{"formula": "Th2O2Te", "sg": "I4/mmm", "xc": "r²SCAN", "magnetization M [μB/atom]": 0.1}
{"formula": "Ca5Sn2S8", "sg": "Immm", "xc": "r²SCAN", "volume per atom [Å³ per atom]": 25}